Computed values

Within DFT-HSE06, ZnSnSb2 (I-42d) (+1.2% biaxial strain in the (001) plane) is found to have a calculated bandgap of 0.34 eV. In the lab, unstrained ZnSnSb2 (chalcopyrite, I-42d) shows a band gap of 0.4 eV (298 K).
Within DFT-r2SCAN, In₃NAs₂ (P3m1, #156) (-1.5% uniaxial strain parallel to [0001]) is found to have a density of states N(E) averaged over approximately EF ± 0.2 eV of 0.097 states/eV per atom, an energy difference ΔE with respect to the unstrained lattice of 1.814 meV/atom and an axial stress under uniaxial loading (tensile positive) of -1.662 GPa.
Within DFT-r2SCAN, Al₂CuIr (Cmme, #67) (remark: doubtful) is found to have an electron-phonon resistivity at 300 K of 24.7 uOhm cm.
Within DFT-PBEsol, ordered Mg₀.₂Cd₀.₈Te (I4̄, #82) is found to have an E_form of -0.47 eV/atom.
Within DFT-r2SCAN, GaHCl (I4/mmm, #139) (remark: doubtful: two programs disagree under PBEsol) is found to have an average nearest-neighbor distance ⟨dNN⟩ of 1.961 angstrom and a c of 17.52 angstrom.
Zr₅CN₄ (P6̄m2, #187) (lattice fixed to that of Nb₅CN₄) was studied in DFT-r2SCAN, where its phonon contribution to the basal-plane electrical resistivity at 300 K equals 49.75 uOhm cm, its c-axis electron-phonon resistivity at 300 K equals 27.88 uOhm cm, its electron-phonon interaction constant lambda equals 0.674 and its mean free path of electrons at 300 K equals 3.691 nm.
Within DFT-r2SCAN, Sc2S3 (C2/m) (-2.25% uniaxial strain along [010]) is found to have a cell volume per atom of 21.1 Å³ per atom.
Bi₂Sr₂O₇ (Imma, #74) (+1% isotropic strain within the (010) plane) was studied in MACE-MPA-0 (machine-learned potential) (remark: without LO-TO splitting), where its ω_max(Γ) equals 627 cm⁻¹.